DFT results

Se$_{\mathrm{N}}$ in ordered In$_{0.125}$Al$_{0.875}$N (space group Cm, No. 8) (ordered alloy, Wyckoff position 2a, coordinated by 4 Al at an average distance of 1.94 Å) was studied in r2SCAN meta-GGA, where its net atomic charge of Se from Bader analysis, defect charge state +1 equals -1.66 e.
Se on P's site in GaAl3P4 (space group P-43m) (an ordered alloy) was studied in r2SCAN meta-GGA, where its net atomic charge of Se from Bader analysis, defect charge state +1 equals -1.41 e.